Calculated properties

Ca2RhPtZn (Imm2, #44), (010) face, Ca termination above RhPtZn by DFT-r2SCAN → WF 2.22 eV
TeSe (P1, #1), Sb(Se) center, Wyckoff position 1a at (0.73, 0.77, 0.84), chemical potentials most favourable to the defect by r2SCAN+rVV10 with HSE06 band edges (remark: further charges may be stable) → formation energy at the VBM for charge state 0 1.14 eV, formation energy at the VBM for charge state -1 1.14 eV
HfCuGe (I4/mmm, #139), V(Hf)^{0} center, in the hafnium-rich limit by DFT-r2SCAN → ΔEf without atomic relaxation 3.93 eV, change in total magnetization 0.0 Bohr magnetons
Zr2ON2 (P1, #1), C(O) center, site at 0.29 0.3 0.82, multiplicity 1, Wyckoff letter a by r2SCAN with HSE06 band edges (remark: further charges may be stable) → number of unpaired spins in charge state +4 0.00, number of unpaired spins in charge state +3 1, number of unpaired spins in charge state +2 0.00, number of unpaired spins in charge state -2 0.00
ordered Hg0.5Zn0.5Se (Pna21, #33), (100) face, HgZnSe2 termination above HgZnSe2, from the bulk band edges by r2SCAN+rVV10 → CBM depth below vacuum 5.21 eV
InGa7N8 (Cm), Si on Ga's site, site 4b at 0.25 0.25 0.5, in equilibrium with the phases into which the crystal would decompose by r2SCAN with HSE06 band edges → formation energy at the VBM for charge state +1 -1.77 eV, formation energy at the VBM for charge state 0 0.90 eV
InAl3As4 (P-43m), (210) surface, ending in half a plane of InAl over As by DFT-r2SCAN → surface energy γ 1.09 J m-2
NdCuS2 (P21/c), interstitial H by DFT-HSE06 (remark: 4f levels left out) → (+1/-1) level relative to the valence band maximum 1.21 eV, (+1/-1) level's depth below the conduction band minimum 0.85 eV
BaAs2O6 (C2/c, #15), K(Ba) center by DFT-HSE06 (remark: further charges may be stable) → (0/-1) level relative to the valence band maximum 0.83 eV, (0/-1) level's depth below the conduction band minimum 4.17 eV
Ba2ScO3F (I4mm, #107), O(F) center by r2SCAN with HSE06 band edges (remark: further charges may be stable) → spectral width of the emission at room temperature (e⁻ capture, initial q = 0) 0.59 eV
tetragonal SrTiO3 (I4/mcm), Nb on Ti's site by r2SCAN with HSE06 band edges (remark: further charges may be stable; By its imaginary polar vibration the perfect crystal would distort at 0 K, and these numbers are for the undistorted form) → (+1/0) level relative to the valence band maximum 3.38 eV, (+1/0) level's depth below the conduction band minimum 0.00 eV
LaPtIn (P-62m, #189), (11-21) face, 2 Pt termination above 2 La and, on the other side, PtIn termination above La by DFT-r2SCAN → average surface energy 0.98 J m-2, mean tensile surface stress averaged over in-plane directions 1.2 N/m